Relaxed structures from a DFT study of Al(CH3CH(CH2)CH3)3 adsorbed on Al-terminated θ-CuAl2(001) precovered with 1.6 dmap per nm²

They can include metastable forms and reference structures, such as a clean host or a free molecule. Learned potentials proposed many of the starting structures, and made any amorphous part.

A slab (Al81C27Cu30H63N3O3), relaxed in rev-vdW-DF2 with the first 60 atoms held:
207
Lattice="13.5152 0 0 0 13.5152 0 0 0 30" pbc="T T F"
Al 2.275 0.068 6
Al 5.474 0.428 6
Al 13.447 2.275 6
Al 3.131 2.635 6
Al 7.681 2.771 6
Al 10.88 3.131 6
Al 5.338 4.978 6
Al 8.537 5.338 6
Al 13.087 5.474 6
Al 2.771 5.834 6
Al 10.744 7.681 6
Al 0.428 8.041 6
Al 4.978 8.177 6
Al 8.177 8.537 6
Al 2.635 10.384 6
Al 5.834 10.744 6
Al 10.384 10.88 6
Al 0.068 11.24 6
Al 8.041 13.087 6
Al 11.24 13.447 6
Cu 0 0 7.218
Cu 9.461 1.352 7.218
Cu 5.406 2.703 7.218
Cu 1.352 4.055 7.218
Cu 10.812 5.406 7.218
Cu 6.758 6.758 7.218
Cu 2.703 8.109 7.218
Cu 12.164 9.461 7.218
Cu 8.109 10.812 7.218
Cu 4.055 12.164 7.218
Al 3.987 0.924 8.435
Al 7.186 1.284 8.435
Al 11.736 1.419 8.435
Al 1.419 1.779 8.435
Al 9.393 3.627 8.435
Al 12.591 3.987 8.435
Al 3.627 4.122 8.435
Al 6.826 4.482 8.435
Al 1.284 6.33 8.435
Al 4.482 6.69 8.435
Al 9.033 6.826 8.435
Al 12.232 7.186 8.435
Al 6.69 9.033 8.435
Al 9.889 9.393 8.435
Al 0.924 9.529 8.435
Al 4.122 9.889 8.435
Al 12.096 11.736 8.435
Al 1.779 12.096 8.435
Al 6.33 12.232 8.435
Al 9.529 12.591 8.435
Cu 0 0 9.653
Cu 9.461 1.352 9.653
Cu 5.406 2.703 9.653
Cu 1.352 4.055 9.653
Cu 10.812 5.406 9.653
Cu 6.758 6.758 9.653
Cu 2.703 8.109 9.653
Cu 12.164 9.461 9.653
Cu 8.109 10.812 9.653
Cu 4.055 12.164 9.653
Al 7.704 2.851 10.724
Al 13.127 5.575 10.721
Al 5.8 10.69 10.712
Al 10.445 10.96 10.725
Al 2.266 0.045 10.835
Al 13.418 2.261 10.781
Al 3.114 2.581 10.755
Al 10.887 3.11 10.811
Al 5.29 5.005 10.759
Al 2.775 5.846 10.781
Al 10.739 7.651 10.808
Al 4.964 8.171 10.816
Al 8.203 8.509 10.804
Al 2.619 10.382 10.779
Al 0.103 11.207 10.753
Al 8.012 13.104 10.849
Al 11.282 13.506 10.836
Al 5.46 0.415 10.87
Al 8.557 5.429 10.852
Al 0.475 8.107 10.913
Cu 5.385 2.655 12.12
Cu 1.344 4.07 12.083
Cu 2.704 8.143 12.13
Cu 12.2 9.378 12.132
Cu 8.139 10.786 12.101
Cu 0.018 13.497 12.14
Cu 9.54 1.312 12.216
Cu 10.744 5.412 12.215
Cu 6.767 6.8 12.163
Cu 4.008 12.231 12.168
Al 12.571 3.887 12.82
Al 9.89 9.256 12.85
Al 1.548 1.756 12.938
Al 7.218 1.299 13.011
Al 9.198 3.611 13.002
Al 3.635 4.192 12.976
Al 6.729 4.466 12.996
Al 12.374 7.057 13.049
Al 6.525 9.119 12.999
Al 1.665 11.754 12.982
Al 6.281 12.071 12.993
Al 9.723 12.449 12.957
Al 1.369 6.309 13.146
Al 4.452 6.664 13.077
Al 4.059 9.949 13.127
Al 12.228 11.591 13.097
Al 3.982 0.985 13.263
Al 11.726 0.905 13.512
Al 8.778 6.396 13.563
Al 0.81 9.149 13.637
O 12.242 2.649 14.18
O 9.45 8.086 14.234
O 6.739 13.407 14.256
H 10.848 3.748 15.203
C 11.707 3.094 15.44
N 4.18 1.119 15.487
H 2.599 2.529 15.531
H 8.291 10.223 15.465
H 10.061 10.456 15.454
H 2.324 0.147 15.555
H 0.301 1.357 15.628
H 4.234 3.241 15.584
H 13.038 4.795 15.637
H 6.215 6.051 15.643
C 9.425 8.396 15.646
C 6.345 13.324 15.645
N 11.826 0.618 15.692
H 6.096 1.935 15.732
H 3.502 10.145 15.71
H 5.726 12.413 15.746
H 3.701 12.564 15.712
H 7.085 4.495 15.789
N 8.327 6.202 15.771
H 7.323 8.04 15.828
H 0.142 13.104 15.779
H 10.093 1.739 15.942
C 3.611 2.408 15.944
H 2.038 5.832 15.912
C 9.24 9.878 15.905
H 10.116 12.917 15.857
C 3.319 0.033 16.006
H 3.502 6.788 15.983
H 11.665 12.053 15.989
C 13.246 0.554 16.11
C 5.545 1.032 16.052
C 7.057 5.54 16.133
H 10.404 5.87 16.119
H 10.388 8.065 16.077
C 11.165 1.855 16.17
C 12.73 3.907 16.214
H 9.347 4.434 16.236
C 8.262 7.611 16.217
Al 1.549 8.465 16.24
H 8.173 12.336 16.197
C 11.129 12.969 16.268
H 0.116 3.326 16.449
H 8.178 0.582 16.502
C 9.428 5.503 16.465
C 2.507 6.676 16.459
C 7.566 13.182 16.536
C 2.876 9.973 16.615
H 5.693 9.859 16.745
H 2.284 10.9 16.72
H 4.967 8.244 16.807
H 12.063 9.902 16.797
H 3.57 2.43 17.049
H 9.234 10.069 16.989
H 3.243 0.09 17.107
H 12.836 7.549 17.083
H 13.329 0.634 17.21
H 5.471 1.057 17.159
H 12.294 4.257 17.163
H 6.914 5.565 17.228
H 11.285 1.956 17.266
H 8.244 7.668 17.322
C 5.138 9.158 17.396
H 11.092 13.05 17.371
C 13.448 8.393 17.466
H 4.216 4.758 17.582
H 9.348 5.648 17.559
H 0.47 11.2 17.598
H 7.265 12.998 17.579
H 1.674 4.341 17.843
C 12.521 9.581 17.755
C 3.815 9.793 17.832
C 2.68 6.26 17.945
H 4.66 11.8 17.942
H 4.859 6.353 18.037
C 4.051 5.635 18.231
H 0.579 5.707 18.172
H 10.819 8.33 18.348
H 5.78 8.906 18.258
C 13.288 10.775 18.333
C 1.576 5.298 18.386
H 0.327 8.037 18.444
H 2.602 7.153 18.596
H 3.344 9.112 18.567
C 4.102 11.099 18.584
C 11.392 9.194 18.722
H 12.607 11.575 18.668
H 10.688 10.026 18.901
H 3.169 11.594 18.896
H 0.368 10.457 19.208
H 4.137 5.305 19.281
H 1.635 5.081 19.465
H 4.709 10.919 19.488
H 11.818 8.903 19.698

A slab (Al80C15Cu30H36N3O3), relaxed in rev-vdW-DF2 with the first 60 atoms held:
167
Lattice="13.5152 0 0 0 13.5152 0 0 0 30" pbc="T T F"
Al 2.275 0.068 6
Al 5.474 0.428 6
Al 13.447 2.275 6
Al 3.131 2.635 6
Al 7.681 2.771 6
Al 10.88 3.131 6
Al 5.338 4.978 6
Al 8.537 5.338 6
Al 13.087 5.474 6
Al 2.771 5.834 6
Al 10.744 7.681 6
Al 0.428 8.041 6
Al 4.978 8.177 6
Al 8.177 8.537 6
Al 2.635 10.384 6
Al 5.834 10.744 6
Al 10.384 10.88 6
Al 0.068 11.24 6
Al 8.041 13.087 6
Al 11.24 13.447 6
Cu 0 0 7.218
Cu 9.461 1.352 7.218
Cu 5.406 2.703 7.218
Cu 1.352 4.055 7.218
Cu 10.812 5.406 7.218
Cu 6.758 6.758 7.218
Cu 2.703 8.109 7.218
Cu 12.164 9.461 7.218
Cu 8.109 10.812 7.218
Cu 4.055 12.164 7.218
Al 3.987 0.924 8.435
Al 7.186 1.284 8.435
Al 11.736 1.419 8.435
Al 1.419 1.779 8.435
Al 9.393 3.627 8.435
Al 12.591 3.987 8.435
Al 3.627 4.122 8.435
Al 6.826 4.482 8.435
Al 1.284 6.33 8.435
Al 4.482 6.69 8.435
Al 9.033 6.826 8.435
Al 12.232 7.186 8.435
Al 6.69 9.033 8.435
Al 9.889 9.393 8.435
Al 0.924 9.529 8.435
Al 4.122 9.889 8.435
Al 12.096 11.736 8.435
Al 1.779 12.096 8.435
Al 6.33 12.232 8.435
Al 9.529 12.591 8.435
Cu 0 0 9.653
Cu 9.461 1.352 9.653
Cu 5.406 2.703 9.653
Cu 1.352 4.055 9.653
Cu 10.812 5.406 9.653
Cu 6.758 6.758 9.653
Cu 2.703 8.109 9.653
Cu 12.164 9.461 9.653
Cu 8.109 10.812 9.653
Cu 4.055 12.164 9.653
Al 7.702 2.852 10.725
Al 13.114 5.527 10.744
Al 5.801 10.677 10.717
Al 10.438 10.96 10.721
Al 2.287 0.083 10.784
Al 13.414 2.265 10.788
Al 3.122 2.6 10.766
Al 10.883 3.112 10.809
Al 5.293 4.998 10.778
Al 8.553 5.418 10.842
Al 2.768 5.834 10.792
Al 10.733 7.647 10.807
Al 0.447 8.033 10.811
Al 4.965 8.168 10.824
Al 8.202 8.502 10.81
Al 2.641 10.389 10.812
Al 0.118 11.22 10.764
Al 8.027 13.107 10.849
Al 11.276 13.507 10.83
Al 5.476 0.422 10.857
Cu 0.006 0.011 12.123
Cu 5.374 2.65 12.132
Cu 1.333 4.042 12.088
Cu 2.703 8.124 12.115
Cu 12.183 9.378 12.105
Cu 8.144 10.772 12.107
Cu 4.053 12.218 12.141
Cu 9.546 1.315 12.218
Cu 10.751 5.414 12.211
Cu 6.747 6.79 12.158
Al 12.555 3.871 12.835
Al 1.572 1.736 12.948
Al 9.891 9.257 12.853
Al 6.323 12.112 12.944
Al 7.234 1.336 13.02
Al 9.211 3.62 13.004
Al 3.611 4.164 13.01
Al 6.731 4.451 13.024
Al 12.421 7.066 13.028
Al 6.538 9.107 13.025
Al 12.197 11.621 13.042
Al 1.762 12.028 13.026
Al 9.704 12.453 12.979
Al 4.426 6.639 13.07
Al 0.931 9.541 13.112
Al 4.061 9.941 13.149
Al 1.389 6.282 13.155
Al 3.999 0.938 13.271
Al 11.721 0.916 13.509
Al 8.76 6.411 13.518
O 12.231 2.656 14.218
O 9.498 8.049 14.225
O 6.776 13.409 14.236
H 10.857 3.722 15.311
C 11.736 3.078 15.499
H 11.124 9.843 15.483
N 4.264 1.016 15.58
H 0.365 1.385 15.578
H 2.665 2.395 15.643
H 6.191 6.778 15.576
C 9.846 8.109 15.619
C 6.437 13.257 15.627
H 2.42 0.032 15.734
N 11.911 0.601 15.718
H 4.286 3.132 15.664
H 13.052 4.792 15.657
H 6.529 5.033 15.715
H 5.825 12.34 15.709
H 3.808 12.454 15.748
H 0.248 13.133 15.723
H 6.172 1.861 15.787
N 8.232 6.277 15.825
H 10.707 7.428 15.782
H 9.415 10.215 15.851
H 10.244 12.847 15.948
H 10.164 1.685 16.027
C 3.683 2.293 16.044
H 8.781 4.259 16.02
C 10.238 9.509 16.045
H 11.816 12.03 15.964
H 8.27 12.226 16.048
C 13.344 0.57 16.078
C 5.644 0.944 16.104
C 6.804 6.029 16.096
H 7.786 8.306 16.132
C 3.443 13.423 16.11
C 11.24 1.817 16.228
C 12.776 3.902 16.248
H 10.098 5.424 16.341
C 8.612 7.607 16.346
C 11.275 12.923 16.303
H 8.318 0.46 16.422
H 0.178 3.334 16.455
C 9.028 5.227 16.482
C 7.694 13.068 16.456
H 10.481 9.525 17.12
H 13.469 0.648 17.175
H 5.607 0.939 17.214
H 3.66 2.325 17.151
H 12.357 4.247 17.208
H 6.605 6.069 17.185
H 3.439 13.436 17.218
H 11.384 1.909 17.323
H 8.767 7.568 17.443
H 11.299 12.976 17.409
H 7.443 12.849 17.506
H 8.805 5.192 17.567
